Simulation summary

| Compound | Space group | System | Functional | Remark | Substitution energy [eV] |
|---|---|---|---|---|---|
| indium antimonide-IV | Cmcm | Te on the In site (site 2 of 2), 1 out of 12 | GAM | doubtful: it includes the strain energy of another functional's geometry | 0.19 |
| Al₈C₃N₄ | R3̄m | Mg on the Al site (next to 3 C), 1 out of 24 | DFT-PBEsol | - | 2.90 |
| InAlP₂ | Pm | Cd on the In site (site 3 of 3), 1 out of 6 | r2SCAN+rVV10 | - | 1.29 |
| K₅CoSeO₂ | P4/mmm | Sb on the Se site, 1 out of 4 | DFT-PBEsol | - | 2.12 |
| Ti₂Ru₃RhAl₂ | Pmm2 | Fe on the Ru site (next to 2 Al, 2 Rh, 4 Ru and 6 Ti), 1 out of 12 | DFT-HSE06 | - | 2.12 |
| Pd2BiTe3 | P-3m1 | P substituting for Te, 1 in 18 | r2SCAN+SOC | doubtful: it includes the strain energy of another functional's geometry | 0.75 |
| In6P5As | Pm | Te substituting for P (site 2 of 5), 1 in 10 | DFT-HSE06 | doubtful: it includes the strain energy of another functional's geometry | 0.97 |
| Zr₂SnSiTe₂ | P4̄m2 | Ta on the Zr site, 1 out of 8 | PET-OMAD-S (machine-learned potential) | - | 2.06 |
| TaGe2 | P3212 | Bi substituting for Ge, 1 in 18 | DFT-PBEsol | - | 2.13 |
| AuNi₅Te₈ | I4̄m2 | Zn on the Ni site (4-fold site), 1 out of 10 | DFT-PBEsol | - | 0.05 |
| Mg₄Zn₄S₅Se₃ | P3m1 | In on the Zn site (site 4 of 4), 1 out of 12 | r2SCAN+rVV10 | doubtful: it includes the strain energy of another functional's geometry | 1.83 |
| Co₂AlSi₂ | P3̄m1 | Ag on the Co site, 1 out of 12 | DFT-HSE06 | - | 2.16 |
| Fe₅NiB₆ | Amm2 | Se on the B site (site 1 of 4), 1 out of 18 | N12 | doubtful: it includes the strain energy of another functional's geometry | 3.32 |
| Sc₃HfPd₄ | R3̄m | W on the Hf site, 1 out of 4 | DFT-r2SCAN | doubtful | 2.99 |
| BaPt₄Si₄ | I4/m | La on the Ba site, 1 out of 4 | vdW-DF | doubtful: it includes the strain energy of another functional's geometry | 0.48 |
| SnGe₆Se₃Te₄ | Cm | In on the Sn site, 1 out of 4 | DFT-HSE06 | doubtful: it includes the strain energy of another functional's geometry | 0.07 |
| In₇GaP₆Sb₂ | Cm | Ge on the In site (site 4 of 5), 1 out of 14 | DFT-r2SCAN | doubtful | 1.37 |
| Rb₂TaF₂Br₄ | C2/m | Se on the Br site (site 2 of 2), 1 out of 16 | DFT-PBEsol | - | 0.40 |
| YRh3B2 | P6/mmm | N substituting for B, 1 in 12 | r2SCAN+SOC | - | 2.34 |
| MoN | P3m1 | La substituting for Mo, 1 in 18 | DFT-r2SCAN | - | 0.79 |
| Cr₄ZnC₂P | P6̄m2 | Al on the Zn site, 1 out of 4 | PET-OMat-S (machine-learned potential) | - | -0.59 |
| Y₂Ir₃PtSi₄ | C222 | Sn on the Si site (site 3 of 3), 1 out of 12 | TM | doubtful: it includes the strain energy of another functional's geometry | 1.46 |
| chalcopyrite-type zinc silicon phosphide | - | Ni on the Zn site, 1 out of 8 | PET-OMat-S (machine-learned potential) | - | 0.77 |
| Ag3Zn2Al6 | R-3m | Mg substituting for Zn, 1 in 8 | r2SCAN+D3(BJ)-ATM | - | -0.07 |